First-principles data

crystal  space group  system  method  remark  result
Ni7Zn6Ge2  Fd-3m  -  Meep, on r2SCAN  -  ER of the wire-grid polarizer (WGP) at 248 nm 28.7 dB; transmittance of the wire-grid polariser at a wavelength of 248 nm 46 %
ScNiRhSi3  I4/mmm  -  r2SCAN meta-GGA  -  atomic volume 14.8 Å3/atom
NbMoAl6  P4/mmm  -  r2SCAN meta-GGA  -  maximum local magnetic moment 0.57 Bohr magnetons; magnetic polarization J 0.00 T; magnitude of the spin polarization at the Fermi level 0.00 %; energy change from FM to the most stable non-FM ordering -20 meV per magnetic atom
Mg7Au2In  P4/mmm  -  r2SCAN+rVV10  -  elastic shear modulus 17 GPa; Young's modulus 46 GPa
AlSe4Cl4  Pca2_1  -  HSE06 hybrid DFT  -  calculated energy band gap 1.96 eV
double perovskite Ba2YSbO6  -  -  HSE06 hybrid DFT  -  electronic dielectric constant 3.80; lowest optical phonon frequency at Γ -25 1/cm; highest zone-centre vibrational frequency including the LO shift 773 1/cm
YSbO4  P4/nbm  -  r2SCAN meta-GGA  -  total magnetic moment per atom 0.00 μB/atom
La2BiO5  P2_1/c  -  r2SCAN meta-GGA  only rough, in a semimetal  ωp,mid/ωp,max (principal values) 0.42
Lu6FeBi2  P-62m  -  r2SCAN+rVV10, for the best-conducting or the mean polarisation  above a zero of ε1 at 0.25 eV that is too damped to count  lowest plasmon energy (best-conducting or mean polarization) 14.45 eV
Ti2NbO6  P-31m  -  r2SCAN+rVV10  -  degree of current spin polarization (negative when minority-spin dominated) 98 %; root mean square Fermi velocity 1.58 10⁵ m/s; smallest principal value of the plasma frequency tensor 1.45 eV; resistivity scaling figure of merit ρ0 × λ 25.6 10⁻¹⁶ Ω m²; ρλ along the best axis 16.1 10⁻¹⁶ Ω m²; product of bulk resistivity and mean free path along the least favourable axis 36.4 10⁻¹⁶ Ω m²
AgCuCdGeSe4  I-4  -  HSE06+D3  -  calculated energy band gap 0.95 eV
D019 yttrium trialuminide  -  wavelength: 633, thickness: 10  r2SCAN meta-GGA  -  lowest plasma energy Ep over electric-field directions 3.61 eV; ωp,mid/ωp,max (principal values) 0.63; reflectance R at λ = 633 nm 57 %; −ε′/ε″ (633 nm) 0.00; color coordinate L* 81; CIELAB red–green component -1